Compound & System & Method & Remark & +2/+1 transition energy above the valence-band top of single-layer WSe₂ [eV] \\
\hline
V_O near the a-Al₂O₃/1L-WSe₂ interface & at a depth of 1.7 Å in amorphous Al₂O₃ from interface 1 & r2SCAN+rVV10 & one site in one model; a metastable level in HSE06; a lower structure may be missing; the same calculation in HSE06 missed its lab check & 0.01 \\